Simulation summary

[PBEsol] OH-terminated α-cristobalite SiO₂(101) with 4.9 single Si-OH groups per nm², band of the Si-O stretch of O bonded to Si and Zn (mixed with the Zn-O stretch of O bonded to Si and Zn; one mode per cell) at the reacting site before the step Zn-O-H* + Hf(NMe2)4 → Zn-O-Hf(NMe2)3* + HNMe2 (earlier: ZnMe2 binds at O-H and loses Me as CH4, then H2O replaces the grafted group's Me with OH, releasing CH4), slab model with a cell area of 1.6 nm² (remark: not checked against measurements; rough, from few k-points): IR intensity per cell summed over both in-plane directions = 160 km/mol
[PBEsol] Si(100)-(2×1), with one H on each dimer atom, band of the C-C stretch of CH3 bonded to C (mixed with the rock of CH3 bonded to C; the 2nd highest in wavenumber of 3 such; one mode per cell) at the reacting site after the step Si-H* + Mo(NtBu)2(NMe2)2 → Si-Mo(NtBu)2(NMe2)* + HNMe2, 1.2 nm² cell (remark: not checked against measurements; the product may have lower forms): surface-normal component of the infrared intensity per cell = 0.2 km/mol